First-principles data

Crystal, Symmetry, Case, Theory, "Static permittivity, as AMSET was given it", Polar phonon's effective energy [meV]
indium diiodide, Pnna, -, phonons at Γ and the response to a field (r2SCAN+rVV10), 14.2, 9
ordered Mg0.2Zn0.8Te, P3m1, -, phonons at Γ and the response to a field (r2SCAN+rVV10), 9.5, 27
orthorhombic lithium gallium selenide, -, -, phonons at Γ and the response to a field (r2SCAN+rVV10), 7.9, 35
Ag2ZnGeTe4, I-4, -, phonons at Γ and the response to a field (r2SCAN), 13.9, 19
chalcopyrite zinc tin phosphide, -, -, phonons at Γ and the response to a field (r2SCAN), 12.8, 42
Cu2SiSe3, Cc, -, phonons at Γ and the response to a field (r2SCAN+rVV10), 12.1, 34
BiGa2S4 (bismuth gallium sulfide), P4/nnc, -, phonons at Γ and the response to a field (r2SCAN), 14.6, 28
InCdAsS, R3m, -, phonons at Γ and the response to a field (r2SCAN+rVV10), 12.1, 33
In2Ag2TeS3, C2, -, phonons at Γ and the response to a field (r2SCAN+rVV10), 10.5, 27
Al2Si2O7, C2/c, -, phonons at Γ and the response to a field (r2SCAN), 6.4, 92
PbSb2Te4, R-3m, "temperature: 600, bands: hse06, carriers: holes, doping: 19", phonons at Γ and the response to a field (r2SCAN+rVV10), 156.1, 17
cubic zinc telluride, -, "temperature: 900, bands: hse06, carriers: electrons, doping: 19", phonons at Γ and the response to a field (r2SCAN+rVV10), 10.3, 26
Ca2P2Se6, P21/c, -, phonons at Γ and the response to a field (r2SCAN+rVV10), 10.9, 24
Bi3AlS6, P21/m, "temperature: 600, bands: hse06, carriers: holes, doping: 19", phonons at Γ and the response to a field (r2SCAN+rVV10), 40.4, 27
indium(III) selenide, Cc, "temperature: 600, bands: hse06, carriers: holes, doping: 19", phonons at Γ and the response to a field (r2SCAN+rVV10), 11.3, 18
ordered ZnSe0.8S0.2, I-4, "temperature: 900, bands: hse06, carriers: holes, doping: 19", phonons at Γ and the response to a field (r2SCAN), 9.3, 33